Computed values

Zn4S3Te (space group R3m) (-4.5% uniaxial strain along [0001]) was studied in vdW-DF3-opt2, where its average volume per atom equals 21 Å³ per atom. Within DFT (r2SCAN), Zr4TiV3As4 (space group C2/m, #12) is found to have an average volume per atom of 17 Å³ per atom. CsGaSbH (space group P3m1, #156) was studied in vdW-DF2, where its average volume per atom equals 32 Å³ per atom. Within optB88-vdW, ordered CaGe0.5Si0.5 (space group Amm2, #38) is found to have an average volume per atom of 24 Å³ per atom.